{"formula": "wurtzite GaN", "sg": "P63mc", "case": "Mn on Ga's site next to S on N's site, net spin 3 μB at charge +2 and 4 μB at charge +1", "xc": "HSE06 hybrid DFT", "remark": "the pair isn't bound at some charges; from an extrapolated curve; such barriers missed their lab check, and real ones can be far lower", "classical e⁻ capture barrier (CCD curve crossing, q_initial = +2) [eV]": 2.31}
{"formula": "oxygen vacancy (V_O) in the vicinity of the SiO2/GaN(1-100) interface", "case": "layer: amorphous SiO2, distance from interface 1: 0.7 Å, bonded atoms: 1 Ga + 1 Si", "xc": "HSE06 hybrid DFT", "remark": "one site in one model", "net spin moment, q = +1 [μB]": 1, "shortest interatomic distance across the vacant site, Si-Ga, for charge state q = +1 [Å]": 3.50, "Hirshfeld spin moment of the Ga atom carrying the most spin, charge state +1 [μB]": 0.50}
{"formula": "rutile germanium(IV) oxide", "sg": "P4_2/mnm", "case": "Ga atom occupying a Ge lattice site adjacent to an Al atom occupying a Ge lattice site, charge 0, spin 1, about Cs symmetry, nucleus: O with 2 Ge at 1.97 to 2.01 Å and 1 Ga at 2.06 Å, 3.0 Å from the atom with the most spin", "xc": "PBEsol on HSE06 geometries", "remark": "not a gapped ground state in this method", "¹⁷O isotropic hyperfine coupling constant [MHz]": -8.12, "¹⁷O anisotropic hfi parameter (A∥ − a)/2 [MHz]": -30.2, "CQ(¹⁷O) [MHz]": -1.50, "spin-up minus spin-down electron count in the atom's Voronoi cell [electrons]": 0.407}
{"formula": "amorphous In-Zn oxide (In:Zn = 5:1)", "case": "O atom (bonded to 4 In; 2.93 Å from the defect) at an O vacancy holding two H (charge 0; as two H on metals; the missing O was bonded to 3 In; nearest metals In at 2.0 Å, In at 2.3 Å, In at 2.5 Å, Zn at 2.9 Å and In at 3.4 Å)", "xc": "HSE06 on r2SCAN geometries", "remark": "such values missed their lab check; a learned potential made the glass; the sign means little, as η is near 1", "NQCC C_Q for ¹⁷O [MHz]": -1.69}
{"formula": "Ga segregated at the Σ9 (221)[1-10] symmetric tilt grain boundary in bcc Mo", "case": "A = 0.89 nm² per solute", "xc": "r2SCAN meta-GGA", "remark": "not checked against measurements", "segregation energy to the free surface, referenced to a substitutional solute in bulk Mo, most favourable site on either fracture surface (negative favours segregation) [eV]": -1.63}
{"formula": "gaseous YH3", "case": "name: yttrium trihydride", "xc": "binary-encounter-Bethe (BEB) theory on G0W0 levels//ωB97X-D3(BJ)", "remark": "not checked against measurements", "Maxwellian electron-impact ionization rate coefficient at Te = 2 eV [m³/s]": 5.2e-16, "Maxwellian electron-impact ionization rate coefficient at Te = 3 eV [m³/s]": 3.5e-15, "Maxwellian electron-impact ionization rate coefficient at Te = 5 eV [m³/s]": 1.8e-14, "Maxwellian electron-impact ionization rate coefficient at Te = 10 eV [m³/s]": 7.1e-14}
{"formula": "AlN (aluminium nitride)", "case": "Al vacancy adjacent to a Mg atom occupying an Al lattice site, net magnetization 2 μB (q = -2), 1 μB (q = -3)", "xc": "HISS", "remark": "the pair isn't bound at some charges; this method missed its lab check", "trap level Et − Ev (2-/3-) [eV]": 3.40, "trap depth Ec − Et (2-/3-) [eV]": 3.22}
{"formula": "CH3C(CH2)NCHCHN_ads → CH2C(CH2)NCHCHN_ads + H_ads on aluminum-terminated NiAl(100)", "xc": "RPBE//rev-vdW-DF2", "intrinsic activation energy of the surface step, from the adsorbed reactant [eV]": 1.10}
{"formula": "Mo substitution for Si at the (112)[1-10] symmetric tilt GB in C11b-type WSi2", "case": "A = 0.82 nm² per solute", "xc": "r2SCAN meta-GGA", "remark": "not checked against measurements", "ΔW_sep per solute atom (Rice-Wang), solute at the most stable site of either fracture surface, negative for embrittlement [eV]": 0.12, "areal change in separation energy caused by the solute, for the most favorable site on either fracture surface [J m⁻²]": 0.02, "E_seg^FS (substitutional in bulk WSi2 → lowest-energy site on either fracture surface, negative = bound) [eV]": -2.70}
{"formula": "amorphous Ga-Zn oxide (Ga:Zn = 5:1)", "case": "O atom (bonded to 3 Ga at 1.85 to 2.00 Å), defect-free, quenched sample 4", "xc": "r2SCAN with semicore states", "remark": "such values missed their lab check; a learned potential made the glass", "NQCC C_Q for ¹⁷O [MHz]": 4.24}
{"formula": "amorphous In-Ga oxide (In:Ga = 1:5)", "case": "O atom (bonded to 3 Ga; 3.46 Å from the defect) at an O vacancy with one H 2.2 Å away (charge -1; as H on metal; the missing O was bonded to 3 Ga; the metals nearest to the vacant site are Ga at 1.5 Å, Ga at 1.6 Å, Ga at 2.2 Å, In at 3.2 Å and Ga at 3.4 Å)", "xc": "HSE06 on r2SCAN geometries", "remark": "such values missed their lab check; a learned potential made the glass; metals trap two of the electrons, and in HSE06 such forms are almost never as stable as charge +1", "NQCC C_Q for ¹⁷O [MHz]": 5.34}
{"formula": "the reaction AlH3(N(CH3)3)* → AlH3* + N(CH3)3* on Al-terminated Al3Ta(110) precovered with 15.1 F per nm²", "case": "1.4 nm² cell", "xc": "r2SCAN+rVV10//rev-vdW-DF2", "remark": "the same calculation in rev-vdW-DF2 missed its lab check on clean surfaces' barriers; the layer has a lower arrangement that the search missed; the surface itself rearranges; counts from the reactant's rearranged layer; the top may be too high, as its layer is in a higher form than the reactant's; the search may have missed a lower arrangement of the layer; may include a further rebuilding of the surface; only an estimate, as no saddle converged; it binds differently on the clean surface", "transition-state energy relative to that on the clean surface, both referenced to the gas phase [eV]": 0.45}
{"formula": "RuCp2 adsorbed on GaAs(100)-(2×2), ending in As-S pairs", "case": "undissociated, 0.78 molecules/nm²", "xc": "r2SCAN+rVV10", "total Bader charge summed over the adsorbate atoms, net of nuclear charge [e]": -0.01, "VL shift upon adsorption [eV]": -0.44}
{"formula": "otherwise H-covered Ge(110)", "case": "reaction I* + H* → HI(g) (recombinative desorption) at two bonded surface atoms (Ge-I and Ge-H), 1.36 nm² cell", "xc": "transition-state theory on rev-vdW-DF2//r2SCAN+rVV10", "remark": "r2SCAN+rVV10 missed its lab check on barriers; the products lie above the transition state", "log10 k (k in s⁻¹) at 300 °C": -0.8, "log10 k (k in s⁻¹) at 400 °C": 1.3, "log10 k (k in s⁻¹) at 500 °C": 2.9}
{"formula": "Ga-Zn-O in the amorphous phase (Ga:Zn at. ratio 2:1)", "case": "Ga atom (bonded to 4 O; to 5 O without the defect; 3.35 Å from the defect) at interstitial H (charge +1; as a hydroxyl; nearest metals Ga at 2.3 Å, Ga at 2.4 Å, Ga at 2.6 Å, Ga at 3.3 Å and Ga at 3.3 Å)", "xc": "LAK on r2SCAN geometries", "remark": "such values missed their lab check; a learned potential made the glass; the sign means little, as η is near 1", "NQCC C_Q for Ga-71 [MHz]": -19.7}
{"formula": "HfO2(-111) in its monoclinic phase, terminated by 2.3 terminal and 2.3 bridging OH per square nanometre, with OH then replaced by F at a density of 3.1 per square nanometre", "case": "recoil ejection of HfF from the surface, outward-normal kick to the whole HfF group incl. shared ligands, 6 Hf-O and 1 F-Hf bonds to the surface, Hf 2.66 Å below the highest atom, 1.31 nm² cell, 0 K", "xc": "r2SCAN molecular dynamics", "remark": "not checked against measurements; it probably comes clear as an ion, and the cost of making it neutral is counted; may be off, as the trajectory didn't conserve energy well; it passes close to another atom; the threshold for a recoil of one of its atoms alone could be quite different", "critical recoil energy for the Hf to be ejected as HfFO2 [eV]": 21.4}
{"formula": "IrAl", "sg": "Pm-3m", "case": "vacancy-mediated migration of Os, from substitutional Os on the Al sublattice plus an Al vacancy, the most stable pair having Os on an Ir site", "xc": "r2SCAN meta-GGA", "remark": "not checked against measurements; the ideal crystal is unstable in this method; an upper bound; activation energies built on it missed their lab check", "3D migration barrier [eV]": 2.24, "highest saddle-point energy for solute jumps, relative to the most stable solute–vacancy pair [eV]": 2.11}
{"formula": "one Na atom on free-standing monolayer 1H-MoS2 with two S vacancies, one in each face and as close as they can be, at 4% biaxial tension", "case": "where it lands, in a periodic sheet of 79 atoms", "xc": "HSE06+rVV10 on r2SCAN+rVV10 geometries", "HOMO level, with the atom-side vacuum level as zero [eV]": -5.66, "lowest unoccupied level relative to vacuum on the atom side [eV]": -4.51}
{"formula": "breaking of the gallium–oxygen bond by HCl in water in the Ga(OH)2(H2O)–OZn(OH)(H2O)2 cluster model of indium, gallium, zinc or tin oxide (for example IGZO or ITO)", "case": "route starting with metal binding of the new group, in 1 M pre-associated etchant with 3 extra explicit solvent waters", "xc": "PBE0-D3(BJ)/SMD//B3LYP-D4", "remark": "this method missed its lab check; the metal has fewer neighbors than in many solids, so may react far more easily than its film; the metal may hold too few waters; ωB97M-V's barriers on metals are below measured ones; forms with a further bridge, which can be much lower, were left out", "log10(k_Eyring/s⁻¹) per bond at 25 °C with 1 mol/L pre-associated etchant": 4.7}
{"formula": "amorphous In-Ga oxide (In:Ga = 3:1)", "case": "O atom (bonded to 2 In and 1 Ga at 1.79 to 2.13 Å), defect-free, quenched sample 5", "xc": "r2SCAN with semicore states", "remark": "such values missed their lab check; a learned potential made the glass", "NQCC C_Q for ¹⁷O [MHz]": 5.56}
{"formula": "In-Ga-Zn oxide (amorphous, 3:1:1 metal atomic ratio)", "case": "O atom (bonded to 1 In, 1 Ga and 1 Zn; to 2 In, 1 Ga and 1 Zn without the defect; 3.37 Å from the defect) at an O vacancy holding two H (charge 0; as two H on metals; the missing O was bonded to 4 In; nearest metals In at 2.1 Å, In at 2.2 Å, In at 2.4 Å, In at 2.6 Å and In at 3.8 Å)", "xc": "r2SCAN meta-GGA", "remark": "such values missed their lab check; a learned potential made the glass; the structure isn't a minimum in HSE06", "NQCC C_Q for ¹⁷O [MHz]": 4.49, "asymmetry ηQ of the quadrupole coupling tensor": 0.73}
{"formula": "the aqueous cleavage of the Si-O bond of Si(NH2)(OH)2-OSiH3 (a cluster model of silicon oxynitride) by HF with HCl", "case": "3 further explicit waters, etchant at 1 mol/L, its parts already together, associative path", "xc": "ωB97M-V/SMD//B3LYP-D4", "remark": "this method missed its lab check", "electronic energy of the product complex relative to the isolated reactants [kJ mol⁻¹]": -125.2}
{"formula": "hydroxylated h-La2O3(0001) (10.0 OH nm⁻²)", "case": "band of the O-H stretch of weakly hydrogen-bonded OH bonded to Hf and two La (one mode per cell) at the reacting site before the step O-H* + O-HfCl3* → (O)2HfCl2* + HCl (earlier: HfCl4 binds at O-H and loses Cl as HCl), in-plane cell area of 1.2 nm²", "xc": "DFT (PBEsol)", "remark": "not checked against measurements; one of several forms of this termination", "IR intensity per cell with the field normal to the surface [km/mol]": 18}
{"formula": "InAl3P4", "sg": "P-43m", "case": "Pt on Al's site, an ordered alloy", "xc": "r2SCAN meta-GGA", "nearest-neighbor Pt-P distance (charge state +2) [Å]": 2.33, "displacement of Pt from the lattice site in charge state +2 [Å]": 0.01, "nearest-neighbor Pt-P distance (charge state +1) [Å]": 2.34, "displacement of Pt from the lattice site in charge state +1 [Å]": 0.05, "nearest-neighbor Pt-P distance (charge state 0) [Å]": 2.35, "displacement of Pt from the lattice site in charge state 0 [Å]": 0.10}